DFT results

Compound & Symmetry & Functional & ΔH$_{f}$ [eV per atom] \\
\hline
Ti$_{2}$Mn$_{3}$Fe & P6$_{3}$/mmc, #194 & DFT-r2SCAN & -0.10 \\
ScTaPt$_{4}$ & C2/m, #12 & DFT-r2SCAN & -0.91 \\
C$_{12}$H$_{14}$N$_{2}$OS & P$\bar{1}$, #2 & r2SCAN+rVV10 & -0.13 \\
RhPd$_{2}$In$_{6}$ & P$\bar{3}$m1, #164 & DFT-r2SCAN & -0.46 \\
FeRh$_{4}$IrPt$_{2}$ & P2/m, #10 & DFT-r2SCAN & -0.08 \\
Ca4Pd3 & C2/c & DFT-r2SCAN & -0.63 \\
rubidium dodecahydro-closo-dodecaborate & Fm$\bar{3}$, #202 & DFT-r2SCAN & -0.42 \\
neptunium tetraboride & P4/mbm, #127 & DFT-r2SCAN & -0.60 \\
Cs$_{2}$KAlP$_{2}$ & Ibam, #72 & r2SCAN+rVV10 & -0.67 \\
ordered Sr$_{0.5}$Ca$_{0.5}$Pd$_{2}$Sn & P$\bar{6}$m2, #187 & DFT-r2SCAN & -0.74 \\
Sr$_{3}$In$_{8}$Al$_{3}$ & Immm, #71 & DFT-r2SCAN & -0.33 \\
Sc5Sb4Te & Immm & r2SCAN+rVV10 & -1.19 \\
Ba$_{2}$SiN$_{2}$ & Cmce, #64 & DFT-r2SCAN & -0.90 \\
LaPd7 & Fm-3m & DFT-r2SCAN & -0.42 \\
Ta$_{2}$Nb$_{5}$W$_{5}$ & C2/m, #12 & DFT-r2SCAN & -0.04 \\
AgBrF3 & P1 & r2SCAN+rVV10 & -0.97 \\